Within r2SCAN, Ti substituting for Si at the coincidence interface of tetragonal WSi₂(110) with N-terminated TiN(111) (area per solute 0.71 nm², supercell with 4:9 surface cells, rotation angle 0.2°, in-plane strains in TiN of 1.2% and 0.4%) (remark: not checked against measurements; an idealized interface, with no sites tried inside the TiN; the fracture surfaces are metastable) is found to have a segregation energy at the TiN fracture surface relative to substitutional solute in bulk WSi₂ (negative if favourable) of -2.90 eV.